Simulation summary

compound  symmetry  method  result
Sc₂InYN₄  P2/m, #10  PBEsol  formation energy -1.40 eV per atom
PdInSb  Fmmm  PBEsol  phonon-limited resistivity at 300 K 17.7 μΩ cm